Calculated properties

ordered Sc₀.₇₅In₀.₂₅N (No. 12), -3% biaxial strain parallel to (001), zero out-of-plane strain
functional: PBE
directional harmonic mean hole mass ⟨1/m_h*⟩⁻¹: 0.639 m_0
average in-plane stress (σ_xx + σ_yy)/2 (tensile > 0): -16.35 GPa